At the r2SCAN meta-GGA level, Pb2Sn3HgTe6 (space group C2/m) shows an a-axis lattice constant of 19.86 Å, a b-axis lattice constant of 4.517 Å, a unit cell dimension c of 8.929 Å, a density ρ of 7.390 g/cm³, a mean nearest-neighbor separation of 3.145 Å and an angle β between the conventional lattice vectors a and c of 103.0 degrees. At the r2SCAN meta-GGA level, Nb3Si5C8 (space group P3m1) (at 3 GPa) shows an a-axis lattice constant of 3.167 Å, a unit cell dimension c of 21.50 Å, a density ρ of 4.581 g/cm³, a mean nearest-neighbor separation of 1.928 Å, a shortest bond length from Si to its first coordination sphere of 1.869 Å and a distance from silicon to the furthest atom in its first coordination sphere of 1.943 Å.